At the HSE06 level, ordered Sn0.5Ge0.5O2 (#65) shows a theoretical E_g of 2.97 eV. At the diffusion Monte Carlo on cohesion (with LDA's fixed nodes, against r2SCAN) level, wurtzite boron phosphide shows a diffusion Monte Carlo correction to the cohesive energy of -0.10 eV atom⁻¹. According to r2SCAN+rVV10, the (102) surface of magnesium germanium arsenide (#122) has a surface energy γ of 0.80 J m-2. According to r2SCAN, the (112) surface of Be3 Co1 (#139) has a surface energy γ of 2.57 J m-2. According to r2SCAN, Al2 O4 Sn1 (#40) has a compression modulus of 65 GPa. At the r2SCAN+rVV10 level, Ca1 Sn1 Sr1 (#62) shows a net magnetic moment μ of 0.00 Bohr magnetons per atom. At the r2SCAN level, Co2 Fe1 (#123) shows a formation energy per atom of -0.14 eV atom⁻¹. According to r2SCAN, the (11-20) surface of C14 TiZn2 (P63/mmc) has a work function of 4.51 eV. According to r2SCAN, MgZn2-type ScRe2 has a formation energy per atom of -0.38 eV atom⁻¹. At the r2SCAN level, the (221) surface of Sn1 Ti3 (#221) shows a work function of 3.94 eV. According to r2SCAN+rVV10, As2 Cu3 K3 (#166) has a net magnetic moment μ of 0.00 Bohr magnetons per atom. At the r2SCAN+rVV10 level, In2SiTe (I-42d) shows a density of 5.08 g/cm^3, a ΔE vs. competing phases of 81 meV/atom and an E_coh of 3.29 eV atom⁻¹.